Computed values

We ran PET-OMat-S (machine-learned potential) on orthorhombic ZnHgSeTe (Amm2) and found that its average volume per atom is 27.1 Å^3/atom.

We ran PBE on orthorhombic Pb₈HgAu (C222) ((010) in-plane biaxial strain of +1.5%) and found that its average volume per atom is 31.6 Å^3/atom.

We ran PBEsol on tetragonal Mo₃Ta₃N₄ (P4mm) and found that its average volume per atom is 11.4 Å^3/atom.

We ran LDA on InB2As3 (P-3m1) and found that its average volume per atom is 16.7 Å^3/atom.